Computed values

DFT-r2SCAN run on kotoite-type Cd3(BO3)2 finished: ΔH_f = -1.9 eV atom⁻¹